Si$_{3}$N$_{4}$ on the polar planes of GaN, N atom (bonded to 3 Ga at 1.81 to 1.89 Å; 2.7 Å from the defect's centre; 1.2 Å into the GaN from the interface at the N face (000-1) of GaN) at an N vacancy (charge +3; 3.3 Å into the GaN from the interface at the N face (000-1) of GaN) in a stack | HSE06 ΔSCF (remark: atoms' shifts narrowly missed their lab check; one small model of the interface) | E$_{B}$(N 1s) − ⟨E$_{B}$⟩(N 1s inside defect-free GaN): 0.75 eV
OH-terminated m-ZrO$_{2}$(-111) (4.5 bridging OH nm⁻²), N atom (bonded to H, C and Si; accepting an H bond from O) of intact adsorbed SiH2(NHtBu)2, at a coverage of 0.75/nm² | PBEsol ΔSCF on r2SCAN+rVV10 geometries (remark: not checked against measurements; a bond of the surface opens) | core-level N 1s binding-energy shift (relative to N bonded to H, C and Si in gaseous SiH2(NHtBu)2): -0.73 eV
SiO2 on Si3N4, N atom (bonded to 3 Si at 1.70 to 1.76 Å; 2.9 Å from the defect's centre; 6.2 Å into the amorphous Si3N4 from the other interface) at an N vacancy (charge 0; spin moment 1 μB; 6.2 Å into the amorphous Si3N4 from the interface) in a stack | HSE06 ΔSCF (remark: atoms' shifts narrowly missed their lab check; one small model of the interface; the mean of any spin-split line) | N 1s binding energy shift with respect to the same atom without the defect: -0.34 eV
0.5 ML O(3-fold hollow)/Mo(110)-(2×1), N atom (in C9H17N2Zr; bonded to 2 C and Zr, and to Mo of the surface) of reacted ZrCp(NMe2)3 (split into C9H17N2Zr (on Mo and O) and C2H6N (on Mo)), at a coverage of 0.89/nm² | RPBE ΔSCF on r2SCAN+rVV10 geometries (remark: not checked against measurements; other products may be lower) | core-level N 1s binding-energy shift (relative to N bonded to 2 C and Zr in gaseous ZrCp(NMe2)3, a mean over 3 such atoms, after adding the adsorbate-free surface's work function): 0.42 eV